Compound & Case & Functional & Hirshfeld atomic charge of Mg [e] & Hirshfeld charge on each ethylmethylamido ligand [e] \\
\hline
gaseous Mg(NEtMe)2 & name: bis(ethylmethylamido)magnesium & ωB97X-D3(BJ) & 0.58 & -0.29 \\